Simulation summary

Q: What does the study of doping limits (r2SCAN+rVV10, against HSE06's band edges) give for rhombohedral CaBi₂Se₄ (R3̄m)?
A: The VBM-referenced Fermi energy at the hole-doping limit is 0.57 eV.

Q: What does the study of doping limits (r2SCAN+rVV10, against HSE06's band edges) give for rhombohedral gallium(II) telluride (R3m)?
A: The VBM-referenced Fermi energy at the hole-doping limit is -1.22 eV.

Q: What does the study of doping limits (r2SCAN+rVV10, against HSE06's band edges) give for tetragonal Sr₄As₂O (I4/mmm)?
A: The VBM-referenced Fermi energy at the hole-doping limit is -0.22 eV and the n-type Fermi-level limit below E_C is -0.46 eV.

Task: estimate the the study of doping limits (r2SCAN, against HSE06's band edges) result for tetragonal Cd₂ZnBeSe₄ (I4̄).
Answer: VBM-referenced Fermi energy at the hole-doping limit -0.28 eV, n-type Fermi-level limit below E_C -0.22 eV and larger of the n-type and p-type doping limits -0.22 eV

Task: estimate the the study of doping limits (r2SCAN, against HSE06's band edges) result for ZrCuSiAs-type LaZnAsO.
Answer: VBM-referenced Fermi energy at the hole-doping limit -0.82 eV and n-type Fermi-level limit below E_C 0.21 eV

Q: What does the study of doping limits (r2SCAN+rVV10, against HSE06's band edges) give for orthorhombic Sr₂PdO₃ (Immm)?
A: The VBM-referenced Fermi energy at the hole-doping limit is -0.63 eV.

Task: estimate the the study of doping limits (r2SCAN, against HSE06's band edges) result for triclinic Sr₁₆CuHf₁₅O₄₅F₃ (P1).
Answer: VBM-referenced Fermi energy at the hole-doping limit 0.18 eV and n-type Fermi-level limit below E_C 2.90 eV

Task: estimate the the study of doping limits (r2SCAN, against HSE06's band edges) result for orthorhombic KCuZrS₃ (Cmcm).
Answer: VBM-referenced Fermi energy at the hole-doping limit -0.53 eV and n-type Fermi-level limit below E_C -0.15 eV

Q: What does the study of doping limits (r2SCAN, against HSE06's band edges) give for tetragonal KMgSb (P4/nmm)?
A: The VBM-referenced Fermi energy at the hole-doping limit is -0.57 eV and the n-type Fermi-level limit below E_C is -0.12 eV.

Task: estimate the the study of doping limits (r2SCAN, against HSE06's band edges) result for CsScO2 (P63/mmc).
Answer: VBM-referenced Fermi energy at the hole-doping limit 0.58 eV and n-type Fermi-level limit below E_C 1.85 eV

Task: estimate the the study of doping limits (r2SCAN+rVV10, against HSE06's band edges) result for Zn3BeO4 (Pmn21).
Answer: VBM-referenced Fermi energy at the hole-doping limit 0.10 eV and n-type Fermi-level limit below E_C -0.93 eV

Task: estimate the the study of doping limits (r2SCAN, against HSE06's band edges) result for Mg2Au3SbO6 (C2/m).
Answer: VBM-referenced Fermi energy at the hole-doping limit -1.28 eV and n-type Fermi-level limit below E_C 0.43 eV

Task: estimate the the study of doping limits (r2SCAN+rVV10, against HSE06's band edges) result for tetragonal LiAlSiTe₄ (I4̄).
Answer: VBM-referenced Fermi energy at the hole-doping limit 0.58 eV, n-type Fermi-level limit below E_C 0.77 eV and minimum of the electron and hole doping limits 0.58 eV

Task: estimate the the study of doping limits (r2SCAN, against HSE06's band edges) result for KTaN2 (R-3m).
Answer: VBM-referenced Fermi energy at the hole-doping limit 0.93 eV, n-type Fermi-level limit below E_C 0.37 eV and larger of the n-type and p-type doping limits 0.93 eV

Task: estimate the the study of doping limits (r2SCAN, against HSE06's band edges) result for La4Ga3IrO12 (P21/c).
Answer: VBM-referenced Fermi energy at the hole-doping limit -0.28 eV and n-type Fermi-level limit below E_C 2.78 eV

Q: What does the study of doping limits (r2SCAN, against HSE06's band edges) give for rhombohedral GeSi₉ (R3m)?
A: The VBM-referenced Fermi energy at the hole-doping limit is -1.37 eV and the n-type Fermi-level limit below E_C is -1.53 eV.

Task: estimate the the study of doping limits (r2SCAN+rVV10, against HSE06's band edges) result for orthorhombic HgZnBeTe₃ (Imm2).
Answer: VBM-referenced Fermi energy at the hole-doping limit -0.70 eV and n-type Fermi-level limit below E_C 0.80 eV

Task: estimate the the study of doping limits (r2SCAN+rVV10, against HSE06's band edges) result for trigonal AlGeTe (P3̄m1).
Answer: VBM-referenced Fermi energy at the hole-doping limit -0.51 eV

Task: estimate the the study of doping limits (r2SCAN, against HSE06's band edges) result for triclinic Ga₁₄O₂₀S (P1̄).
Answer: VBM-referenced Fermi energy at the hole-doping limit 1.29 eV and n-type Fermi-level limit below E_C -0.55 eV

Task: estimate the the study of doping limits (r2SCAN+rVV10, against HSE06's band edges) result for tetragonal In₂SbP (I4̄2d).
Answer: VBM-referenced Fermi energy at the hole-doping limit -0.62 eV and n-type Fermi-level limit below E_C -0.78 eV

Q: What does the study of doping limits (r2SCAN, against HSE06's band edges) give for tetragonal MgAl₂GeP₄ (I4̄2m)?
A: The VBM-referenced Fermi energy at the hole-doping limit is 1.06 eV, the n-type Fermi-level limit below E_C is 0.45 eV and the minimum of the electron and hole doping limits is 0.45 eV.

Q: What does the study of doping limits (r2SCAN, against HSE06's band edges) give for AgMg4GaS6 (P3)?
A: The VBM-referenced Fermi energy at the hole-doping limit is 0.80 eV, the n-type Fermi-level limit below E_C is 0.96 eV and the minimum of the electron and hole doping limits is 0.80 eV.

Q: What does the study of doping limits (r2SCAN, against HSE06's band edges) give for chalcopyrite copper indium ditelluride?
A: The VBM-referenced Fermi energy at the hole-doping limit is -0.31 eV and the n-type Fermi-level limit below E_C is 0.22 eV.

Q: What does the study of doping limits (r2SCAN, against HSE06's band edges) give for cubic Si₃P₂S₃ (Fm3̄m)?
A: The VBM-referenced Fermi energy at the hole-doping limit is 0.88 eV and the n-type Fermi-level limit below E_C is -0.38 eV.

Task: estimate the the study of doping limits (r2SCAN, against HSE06's band edges) result for monoclinic Sr₃GeI₂ (C2/m).
Answer: VBM-referenced Fermi energy at the hole-doping limit -0.06 eV and n-type Fermi-level limit below E_C -0.37 eV

Q: What does the study of doping limits (r2SCAN+rVV10, against HSE06's band edges) give for orthorhombic SrNb₂Se₄ (P2₁2₁2₁)?
A: The VBM-referenced Fermi energy at the hole-doping limit is -1.31 eV and the n-type Fermi-level limit below E_C is 1.08 eV.

Q: What does the study of doping limits (r2SCAN+rVV10, against HSE06's band edges) give for In4SbAsP2 (I-4)?
A: The VBM-referenced Fermi energy at the hole-doping limit is -0.50 eV and the n-type Fermi-level limit below E_C is -0.96 eV.

Task: estimate the the study of doping limits (r2SCAN, against HSE06's band edges) result for orthorhombic zinc germanium dinitride (Pna2₁).
Answer: VBM-referenced Fermi energy at the hole-doping limit 1.22 eV and n-type Fermi-level limit below E_C -0.03 eV

Q: What does the study of doping limits (r2SCAN, against HSE06's band edges) give for Sn2GeO6 (P-421m)?
A: The VBM-referenced Fermi energy at the hole-doping limit is 1.24 eV and the n-type Fermi-level limit below E_C is -1.98 eV.

Task: estimate the the study of doping limits (r2SCAN+rVV10, against HSE06's band edges) result for orthorhombic WMoTe₄ (Pmma).
Answer: VBM-referenced Fermi energy at the hole-doping limit -1.11 eV and n-type Fermi-level limit below E_C -0.66 eV

Task: estimate the the study of doping limits (r2SCAN, against HSE06's band edges) result for wurtzite AlN (P63mc).
Answer: VBM-referenced Fermi energy at the hole-doping limit 0.23 eV and n-type Fermi-level limit below E_C -0.21 eV

Task: estimate the the study of doping limits (r2SCAN, against HSE06's band edges) result for triclinic SrSn₃O₇ (P1̄).
Answer: VBM-referenced Fermi energy at the hole-doping limit 1.64 eV and n-type Fermi-level limit below E_C -1.38 eV